Crystal; Space group; System; Functional; Result; observed
α-Mg₂O₄Si; -; -; Boltzmann equation in r²SCAN; "r2SCAN BTE coherent share of κ_lat at room temperature 4.78 %; lattice thermal conductivity anisotropy ratio κ_max/κ_min at room temperature (BTE, r2SCAN) 2.14; smallest principal value of the lattice thermal conductivity tensor at room temperature from the Boltzmann transport equation with r²SCAN 6.54 W/mK; r2SCAN BTE mode-averaged phonon linewidth normalized by frequency at room temperature 1.18 %"; -
trigonal As₂In₂Te₅(0001) surface; P3̄m1, No. 164; -; r²SCAN+rVV10; WF 5.1 eV; -
tetragonal Cu₂MgSnTe₄; I4̄, No. 82; -; r²SCAN+rVV10; bulk elastic modulus 50 GPa; -
tetragonal Hg₃MgS₄; I4̄2m, No. 121; temperature: 900, bands: hse06, carriers: holes, doping: 19; perturbation theory (r²SCAN); electronic contribution to the dielectric constant as entered in AMSET 7.1; -
triclinic BaO₁₃Ti₆(111) surface; P1̄, No. 2; -; r2SCAN; surface formation energy 0.9 J/m2; -
orthorhombic Ni₂Ru; Immm, No. 71; -; r2SCAN; "largest site-resolved magnetic moment 0.87 μ_B; magnetization 0.68 T; absolute DOS spin polarization at E_F 14 %; magnetic energy difference ΔE = E_other − E_FM (lowest-energy other order) 24 meV per magnetic atom"; -
Y2AsS; R-3m; wavelength: 633, thickness: 10; r²SCAN, for the best-conducting or the mean polarisation; lowest plasmon resonance energy (max-conductivity or avg. polarization) 1.75 eV; -
KAg3In2; Cmcm; -; r2SCAN; magnetic moment per atom 0.0 μB per atom; -
rhombohedral Cl₃IrTe₆; R3̄c, No. 167; -; HSE06+D3; magnetic moment per atom 0.0 μB per atom; -
chalcopyrite As₂MgSn(110) surface; -; -; r2SCAN; ionisation energy 5.4 eV; -
cubic CPbSc₃; Pm3̄m, No. 221; -; r²SCAN, with independent particles; "Im(ñ) of the film at 193 nm 1.92; thin-film refractive index (n) at λ = 193 nm 1.41"; -
RbGdW2O8; C2/c; -; r²SCAN+U; "shear modulus μ 46 GPa; Young's modulus E 121 GPa"; -
cubic Ag₃S₄Ta; P4̄3m, No. 215; temperature: 600, carriers: electrons, doping: 19; AMSET, without screening, in r²SCAN with spin-orbit coupling; "μ_e (AMSET, 600 K) 24 cm²/(V s); Seebeck coefficient calculated with AMSET at 600 K and an electron concentration of 10¹⁹ cm⁻³ -386 μV/K; maximum n-type power factor at 600 K (AMSET) 5.5 μW/(cm K²)"; -
rhombohedral SeTeZn₂; R3m, No. 160; -; HSE06; computed E_g 1.6 eV; ZnSe0.5Te0.5 (alloy, F-43m): band gap 2.12 eV
Y3GaO6; Cmc21; -; r²SCAN0; magnetic moment per atom 0.0 μB per atom; -
triclinic CuLu₃O₆; P1̄, No. 2; -; perturbation theory (r²SCAN+U); electronic contribution to the dielectric constant as entered in AMSET 6.1; -